DFT results

TiSiO4 (Cmmm, No. 65)
functional: DFT (r2SCAN)
lowest ω_opt(Γ) (< 0 if imaginary): 122.6 cm^-1

zinc-blende CdS (F-43m)
functional: AM05
theoretical energy gap: 1.08 eV
experimental value: band gap 2.42 eV (sphalerite, 298 K)